We ran G0W0@r²SCAN on Ag4Zn3Al2 in P-1, No. 2 and found that its G0W0 quasiparticle lifetime of electrons 2 eV above the Fermi level is 18.6 fs, its mean free path for inelastic scattering of 2 eV electrons at the G0W0 level is 17.2 nm, its mean free path for inelastic scattering of 5 eV electrons at the G0W0 level is 3.89 nm, its hot-hole lifetime at 2 eV (G0W0) is 15.9 fs and its inelastic scattering length of holes at 2 eV in the G0W0 approximation is 16.7 nm.
When Zr6MnTe2 in P-62m, No. 189 is calculated with r2SCAN meta-GGA, the magnetic moment per atom is 0.3 μ_B/atom.